First-principles data

| Compound | Space group | Method | Bandwidth of hyperbolic dispersion [eV] | Average interband ε₂ between 800 and 2500 nm |
|---|---|---|---|---|
| Au3SnSb | P21/m | r2SCAN+rVV10 | 0.00 | 33 |
| Mg2CuAg5 | Pbam | r2SCAN meta-GGA | 0.00 | 4.0 |
| ScTaAl | P4/nmm | r2SCAN meta-GGA | 0.00 | 35 |
| Sr₂NiPt₃Sb₄ | P4̄m2 | r2SCAN meta-GGA | 0.00 | 28 |